First-principles data

C substituting for Si at the coincidence interface of Si-terminated CoSi2(111) with Si-terminated 3C-SiC(111) (one solute atom per 1.10 nm², matched at 9:13 surface cells, rotated by 13.9°, SiC strained by 1.5% and 1.5%) was studied in PBEsol (remark: not checked against measurements; an idealized interface, with no sites tried inside the SiC), where its segregation energy from a substitutional site in bulk CoSi2 (negative if bound) (most stable site) equals -1.49 eV. dissociative ionization of gas-phase SO2H2 by electron impact to give S(O)H2⁺ + O + 2e⁻ was studied in PBE0-D3(BJ)//ωB97X-D3(BJ) (remark: not checked against measurements), where its thermochemical threshold energy at 0 K equals 14.26 eV. Within PBE0-D3(BJ), gaseous In(dmap) (dmap: 1-dimethylamino-2-propoxo) is found to have a In-O distance (centre to ligand) of 2.074 Å, a In-N distance (centre to ligand) of 2.583 Å, an intrinsic atomic orbital charge on the central In of 0.41 e and a Bader charge on the central In of 0.67 e. the gas-phase oxidative addition Ru(cymene) + H2O → RuH(cymene)(OH) (cymene: p-cymene) was studied in ωB97M-V//ωB97X-D3(BJ) (ωB97X-V for some structures), where its Eckart tunneling factor at the highest transition state (100 °C, triplet path) equals 2.8, its Eckart tunneling factor at the highest transition state (200 °C, triplet path) equals 1.9, its Eckart tunneling factor at the highest transition state (300 °C, triplet path) equals 1.5 and its Eckart tunneling factor at the highest transition state (400 °C, triplet path) equals 1.3. The complex formed by O in an interstitial position and the C self-interstitial in 4H-silicon carbide (4H polytype, charge +1, Cs symmetry, local vibrational mode: the 4th highest of 4, in a phonon gap) was studied in r²SCAN (remark: its lab check passed, but had no case like this), where its harmonic wavenumber equals 659 cm-1, its harmonic wavenumber (¹⁸O in place of ¹⁶O at the defect's O) equals 649 cm-1 and its harmonic wavenumber (³⁰Si in place of ²⁸Si at a Si 1.72 Å from the defect's C) equals 654 cm-1. the production of SiH3⁻ plus SiF2 by dissociative attachment of a free electron to vapor-phase Si(SiH3)F2 was studied in B2GP-PLYP-D3(BJ)//ωB97X-D3(BJ) (remark: not checked against measurements), where its thermochemical threshold energy at 0 K equals -0.01 eV. Within r²SCAN+rVV10, wurtzite GaN with 16.7% Er on the cation sublattice (fully relaxed, single Ga40Er8N48 SQS) (remark: this method missed its lab check) is found to have an optical permittivity perpendicular to c of 5.72 and an optical permittivity along c of 5.84. An O atom (neighbours Ga at 1.84 Å (which has 4 O), Zn at 1.96 Å (4 O), In at 2.15 Å (4 O); 2.68 Å from the defect) at an O vacancy (charge +1; the missing O was bonded to 2 In and 1 Ga; nearest metals In at 1.1 Å, In at 2.4 Å, Ga at 2.9 Å, Ga at 3.3 Å and Zn at 3.7 Å) in amorphous InGaZnO4 (cooled at 270 K/ps) was studied in r²SCAN (remark: a learned potential made the glass; the structure isn't a minimum in HSE06; this form is never the stable one in HSE06), where its net s spin on the atom (in its PAW sphere) equals 0.009 electrons and its net p spin on the atom (in its PAW sphere) equals 0.064 electrons.